Formula & System & Theory & Remark & Greatest distance moved by a host atom [Å] & Host-lattice strain energy [eV] \\
\hline
N/Cu(110) penetration TS & 1.8 N atoms/nm², between its most stable site up to 2.15 Å deep and that 2.15 to 4.3 Å deep & rev-vdW-DF2 & a whole plane shifted sideways, so it may depend on the slab's size & 0.82 & 1.24 \\